Simulation summary

When 211 MAX phase vanadium aluminium carbide (uniaxially strained by -1% along [11-20]) is calculated with DFT (r2SCAN) (remark: without LO-TO splitting), the maximum zone-center phonon frequency (no LO-TO splitting) is 711 cm-1.

When monoclinic CdBa2B2O6 (C2/m) (uniaxially strained by +3% along [010]) is calculated with DFT (PBEsol) (remark: without LO-TO splitting), the maximum zone-center phonon frequency (no LO-TO splitting) is 1213 cm-1.